DFT (r2SCAN) gives strontium cadmium gallium oxide (SrCdGa₄O₈) (Imm2, #44) a V/N of 13.2 Å³/atom.
DFT (r2SCAN) gives Dy₂Hg₃ intermetallic (R3̄m, #166) a V/N of 24.6 Å³/atom.
revTPSS gives Ti₃Co₄Cu intermetallic (R3̄m, #166) a V/N of 12.2 Å³/atom.
DFT (r2SCAN) predicts that GaTiTaO6 (P42nm) has a V/N of 10.7 Å³/atom.
DFT (r2SCAN) predicts that strontium yttrium oxide (Sr₂YO₃) (Immm, #71) has a V/N of 15.8 Å³/atom.
DFT (r2SCAN) predicts that ScAu₂ intermetallic (I4/mmm, #139) has a V/N of 18.3 Å³/atom.
DFT (r2SCAN) predicts that SrNd₄Si₃O₁₃ (P6₃, #173) has a V/N of 13.5 Å³/atom.
r2SCAN+rVV10 gives Cu2InTe3 (Cc) a V/N of 27.8 Å³/atom.